Simulation summary

Task: estimate the PET-MAD-S 1.6 (machine-learned potential) result for the (11-20) face of HfN4Nb2Ta (#156) (slab thickness = 7.5 Å).
Answer: surface energy 2.7 J/m²

Q: What does GGA-PBEsol give for a gallium-on-aluminum substitution in AlAsAuBr (#9) (1 in every 8 substituted)?
A: The substitution energy is 0.5 eV.